HSE06 hybrid DFT run on diamond (carbon), Au on a lattice site (Au(C)), charge +1, spin 1, about C3v symmetry, nucleus: Au with 7 C at 1.90 to 2.52 Å, part of the defect and with the most spin (remark: transition-metal guests' couplings missed their lab check; the orbital term is left out, and may be large) finished: ¹⁹⁷Au principal hyperfine coupling constant of smallest magnitude = -44.4 MHz, ¹⁹⁷Au principal hyperfine coupling constant of intermediate magnitude = -44.4 MHz, A(¹⁹⁷Au) principal value (largest in magnitude) = -110 MHz, ¹⁹⁷Au isotropic hyperfine constant, core-polarization contribution = -10.1 MHz